Computed values

compound, symmetry, system, theory, electronic density of states near the Fermi level (within about 0.2 eV) [states/eV per atom]
trigonal Hf₃S₂SeTe₃, "P31m, no. 157", "two-dimensional (2D) nanosheet, 1 layer thick", DFT-LDA, 0.231